Compound & Symmetry & Case & Functional & Result \\
\hline
α-cristobalite SiO2(101) with 4.9 single silanols per nm² & - & C atom (in a molecule with no bond to the surface; bonded to N and 3 C) of intact adsorbed tBuNH2, coverage 0.61 per nm² & r2SCAN+rVV10 & d(C–N) 1.49 Å; C-C bond length (min) 1.52 Å; largest bond length d(C–C) 1.53 Å; z − z(top heavy atom of the adsorbate-free surface) 2.3 Å \\
h-BN & P6₃/mmc & magnesium-on-boron substitution next to a carbon-on-boron substitution, charge state +1, C1 symmetry, experimental lattice parameters & DFT-r2SCAN & defect bond length d_C-N (shortest) 1.306 Å; total spin magnetic moment 1 Bohr magnetons \\